Calculated properties

transition-state theory on HSE06-D3(BJ)//r2SCAN+rVV10 with a CCSD(T) cluster correction predicts that the reaction O-SiH2(SiH3)* + NH3 → O-SiH2(NH2)* + SiH4 (co-reactant's ligand exchange; following O-H* + Si3H8 → O-SiH2(SiH3)* + SiH4; the grafted Si is bonded to one O of the surface) on α-cristobalite SiO2(101) surface with 4.9 single silanol groups/nm² (1.63 nm² cell) (remark: r2SCAN+rVV10 missed its lab check on barriers; a higher saddle may lie on the way) has a log10 of the first-order rate constant in s⁻¹ for barrier crossing from the adsorbed state at 300 °C of -3.4 and a log10 of the first-order rate constant in s⁻¹ for barrier crossing from the adsorbed state at 400 °C of -1.1.
transition-state theory on RPBE//r2SCAN+rVV10 predicts that the etch step (*N)2(*NH)Si(NH2) + HF(g) + H2O(g) → (*N)2SiF(NH2)···*NH2 + H2O(g) (HF adding across the Si-N back bond (to *NH), with H2O as the proton's relay) on β-Si3N4(0001) terminated with 6.0 NH2/nm² and 6.0 NH/nm² (1.50 nm² cell) (remark: r2SCAN+rVV10 missed its lab check on barriers; a lower path may exist; the products lie above the transition state) has a log10 of the first-order rate constant in s⁻¹ for reaction of the adsorbed reactant at 25 °C of -14.2, a log10 of the first-order rate constant in s⁻¹ for reaction of the adsorbed reactant at 250 °C of -2.9 and a log10 of the first-order rate constant in s⁻¹ for reaction of the adsorbed reactant at 600 °C of 3.1.
transition-state theory on r2SCAN+rVV10 predicts that the reaction SiH2Cl* → SiH2* + Cl* (decomposition of an adsorbed fragment; the group's Cl moves to a surface Ge atom that is three or more bonds from its site, and its Si atom bonds to a surface Ge atom that is two bonds from its site) at the two atoms of one dimer (Ge-SiH2Cl and Ge-Cl) on otherwise clean Ge(001)-2×1, strained by +1.5% in its plane (2.64 nm² cell) (remark: this method missed its lab check on barriers; a state with two lone dangling bonds may have a lower, spin-polarized form; may be too high, as neighbouring dimers tilt alike at a saddle) has a log k (base 10, s⁻¹), 300 °C of 2.7, a log k (base 10, s⁻¹), 400 °C of 4.1 and a log k (base 10, s⁻¹), 500 °C of 5.1.
transition-state theory on r2SCAN+rVV10 predicts that the etch step (*Si)2(*SiI)SiI + Br(g) → (*Si)2SiIBr + *SiI• (Br• breaking the Si-Si dimer bond) on (2×1) Si(100) with I on every dimer atom, one each (1.18 nm² cell) (remark: this method missed its lab check on barriers; includes the strain of a crowded layer; semilocal DFT tends to lower or remove radicals' barriers) has a log10 of the first-order rate constant in s⁻¹ for reaction of the adsorbed reactant at 25 °C of -6.4, a log10 of the first-order rate constant in s⁻¹ for reaction of the adsorbed reactant at 250 °C of 1.4 and a log10 of the first-order rate constant in s⁻¹ for reaction of the adsorbed reactant at 600 °C of 5.6.
transition-state theory on ωB97M-V//r2SCAN+rVV10 predicts that the reaction O-H* + O-SiH(NMe2)2* → (O)2SiH(NMe2)* + HNMe2 (later ligand exchange; following O-H* + SiH(NMe2)3 → O-SiH(NMe2)2* + HNMe2; the grafted Si is bonded to one O of the surface) on hydroxyl-terminated α-Al2O3(0001), 15.3 bridging OH per nm² (1.37 nm² cell) (remark: r2SCAN+rVV10 missed its lab check on barriers; a higher saddle may lie on the way; a lower path may exist) has a log k (base 10, s⁻¹), 100 °C of 0.0, a log k (base 10, s⁻¹), 200 °C of 2.6, a log k (base 10, s⁻¹), 300 °C of 4.3 and a log k (base 10, s⁻¹), 400 °C of 5.5.
transition-state theory on rev-vdW-DF2//r2SCAN+rVV10 gives the etch step (*Ge)GeCl3 + *Si-Cl → *Ge-*Si + GeCl4(g), where the two that stay were already bonded before the step (GeCl4 leaving, with a neighbour's Cl; once the site has reacted with 2 HCl) on Cl/Si0.5Ge0.5(100)-(2×1) at a coverage of one Cl on each dimer atom (at the Ge that starts bonded to Cl at 2.15, Cl at 2.15, Cl at 2.16 and Ge at 2.49 Å, whose 2.49 Å bond breaks, 1.22 nm² cell) (remark: r2SCAN+rVV10 missed its lab check on barriers; includes the strain of a crowded layer; one random arrangement of the alloy; the products lie above the transition state) a log10 of the first-order rate constant (s⁻¹) for crossing the reaction barrier at 25 °C of -7.4, a log10 of the first-order rate constant (s⁻¹) for crossing the reaction barrier at 250 °C of 1.9 and a log10 of the first-order rate constant (s⁻¹) for crossing the reaction barrier at 600 °C of 6.8.